Q: What does HISS give for a germanium monovacancy near the interface of SiO2 with the (001) face of germanium (site with 4 bonded Ge neighbours, 4.9 Å into Ge from interface 1) (remark: one site in one model; shallow levels aren't counted)?
A: The equilibrium charge state at EF = E_VBM of Ge is 0.00 e and the charge state of lowest formation energy at the Ge conduction band minimum is -3 e.

Q: What does r2SCAN give for a regular Ge-Ge bond with added F near the interface of nitrided GeO2 on Ge(001) (1.1 Å into the Ge from interface 2) (remark: one site in one model; shallow levels aren't counted; the passivant doesn't stay bonded at the defect)?
A: The equilibrium charge state at EF = E_VBM of Ge is 1 e and the charge state of lowest formation energy at the Ge conduction band minimum is -1 e.